compound, case, functional, remark, result
H interstitial near the 4H-SiC(11-20)/nitrided SiO2 interface, "2.3 Å into the amorphous SiO2 from interface 1, bonded to 1 N at charge +1, bonded to 1 Si at charge -1", HISS, one site in one model; one charge is only metastable; its depth differs with its charge; the same calculation in HSE06 missed its lab check, +1/0 CTL referenced to the 4H-SiC VBM 4.27 eV
interstitial carbon close to the interface of Al2O3 with the (0001) face of 4H-SiC, "3.1 Å into the amorphous Al2O3 from interface 1, the Si face, (0001), of 4H-SiC against Al2O3, bonded to 1 Al + 2 O at charge +2, bonded to 4 Al at charge -4", DFT (r2SCAN), one site in one model; a metastable level in HSE06; includes a wider rearrangement of the stack; its depth differs with its charge; the same calculation in HSE06 missed its lab check, -1/-2 CTL referenced to the 4H-SiC VBM 1.61 eV